cubic SnCuNi2 [No. 225]; HSEsol; computed energy gap: 0.00 eV
FeNi6Ge [P4/mmm], +1.6% uniaxial strain along [001], other dimensions held; SCAN; magnetic moment: 0.79 μ_B/atom
orthorhombic Ag2RaSiS4 [No. 23]; HSE06; computed lowest direct bandgap: 2.715 eV; directionally averaged hole effective mass (harmonic mean): 0.507 m_0
CoCu7 [P-6m2]; EAM (force field); arithmetic mean of the Voigt and Reuss shear moduli: 48.87 GPa; modulus of elasticity (Hill average): 131.2 GPa; C11: 221.4 GPa; C12: 121.9 GPa; C13: 76.39 GPa; C33: 260.2 GPa
TiAg [R-3m]; PET-OMat-S (machine-learned potential); Debye temperature from elastic constants: 258.9 K
Zr2BAs [Cmcm]; PBEsol; lowest optical phonon frequency at Γ (imaginary shown as negative): 76.72 cm⁻¹
cubic Hf4BP3 [No. 221], at a pressure of 6 GPa; PBEsol; computed energy gap: 0.00 eV
Ge5Si10C [P3m1], +1% biaxial strain in the (0001) plane; PET-OMAD-S (machine-learned potential); E_strain: 2.370 meV/atom; average in-plane stress (tensile positive): 1.886 GPa